r2SCAN predicts that a (10-13)-oriented surface of Mg-Nb-Ru compound MgNb2Ru3 [No. 164] has a specific surface energy of 2.5 J/m².